Computed values

## B₃Sb₂As [#156]
DFT (r2SCAN) results
mean atomic volume: 16.7 Å³ per atom

## Ba2Cu2BiAs [P-6m2], at 1.5 GPa
DFT (r2SCAN) results
a: 8.989 Å
cell parameter along the c axis: 9.324 Å
density: 6.980 g cm⁻³
mean nearest-neighbour distance: 2.816 Å
shortest Cu–neighbor distance in the first coordination shell: 2.418 Å
maximum distance from Cu to its first-shell neighbors: 2.743 Å

## Ta₃As₄ [#139]
DFT (PBEsol) results
mean atomic volume: 16.6 Å³ per atom

## SrHfN₂O₈ [#147]
MACE-MPA-0 (machine-learned potential) results
elastic stiffness constant C44: 10.95 GPa
ν_VRH: 0.331
polycrystalline longitudinal sound velocity: 4.131 km s⁻¹
transverse sound velocity vt of the polycrystalline aggregate: 2.077 km s⁻¹
elastic Debye temperature θD: 302.3 K

## CuCo₂Al₃ [#139]
DFT (PBEsol) results
mean atomic volume: 11.8 Å³ per atom

## MgGeS₃ [#62]
MACE-MPA-0 (machine-learned potential) results
formation enthalpy: -0.52 eV/atom

## FePt₃Ni₄ [#71]
EAM (force field) results
mean atomic volume: 12.1 Å³ per atom

## TaCo2Al5 [I4/mmm], at 1.5 GPa
r²SCAN+rVV10 results
near-Fermi-level density of states (DOS, window half-width ≈ 0.2 eV): 0.152 states/eV per atom

## PtCo3B2 [Fmm2]
PET-OMat-S (machine-learned potential) results
bulk modulus B: 251 GPa

## Pt2Pb5 [R-3m], on the lattice of Pt2Sn5
DFT (PBEsol) results
elastic stiffness constant C33: 166.0 GPa
elastic stiffness constant C44: 37.58 GPa
ν_VRH: 0.403
polycrystalline longitudinal sound velocity: 3.362 km s⁻¹
transverse sound velocity vt of the polycrystalline aggregate: 1.356 km s⁻¹
elastic Debye temperature θD: 159.8 K

## MgHfCu₄ [#216]
DFT (PBEsol) results
mean atomic volume: 14.0 Å³ per atom

## MgRh₅P [#123]
SevenNet-l3i5 (machine-learned potential) results
bulk modulus B: 195 GPa

## ordered Cd₀.₂₅Zn₀.₇₅O [#166]
DFT (PBEsol) results
Voigt–Reuss–Hill shear modulus: 60.22 GPa
modulus of elasticity (Hill average): 162.1 GPa
elastic stiffness constant C11: 254.9 GPa
elastic stiffness constant C12: 138.2 GPa
elastic stiffness constant C13: 127.0 GPa

## MgGe₂Sn₂O₅ [#8]
DFT (r2SCAN) results
remark: doubtful: it includes the strain energy of another functional's geometry
formation enthalpy: -1.56 eV/atom

## zinc tin antimonide [#122]
MACE-MPA-0 (machine-learned potential) results
mean atomic volume: 32.2 Å³ per atom

## Ag₂CuAl₅ [#65], -0.75% (010) biaxial strain
DFT (PBEsol) results
mean atomic volume: 15.4 Å³ per atom

## H₄FeO₂Br₂ [#12]
DFT (PBEsol) results
mean atomic volume: 13.4 Å³ per atom

## Al₇NP₆ [#119]
DFT (PBEsol) results
CBM effective mass: 0.42 m0

## Au₃NO₃Se [#161]
DFT (PBEsol) results
bulk modulus B: 57 GPa

## TiCo4Pt [F-43m], -1.5% biaxial strain in the (111) plane
DFT (LDA) results
total energy per atom referenced to zero strain: 6.531 meV/atom
average in-plane normal stress (+ tensile, − compressive): -6.455 GPa

## Ti₄AlSn [#187]
vdW-DF3-opt1 results
formation enthalpy: -0.33 eV/atom

## CuFe₂Se₄ [#12]
DFT (r2SCAN) results
remark: doubtful
bulk modulus B: 41 GPa

## Au₅Cu [#189]
DFT (r2SCAN) results
formation enthalpy: 0.00 eV/atom

## ordered Cs₀.₅Na₀.₅Br [#129], +1.5% (001) biaxial strain
hybrid DFT (HSE06) results
CBM effective mass: 0.37 m0